DFT results

OFR2 predicts that BiGa3(10-10) surface (#194) (5.7 Å film) (remark: doubtful: it includes the strain energy of another functional's geometry) has a surface energy of 0.3 J/m².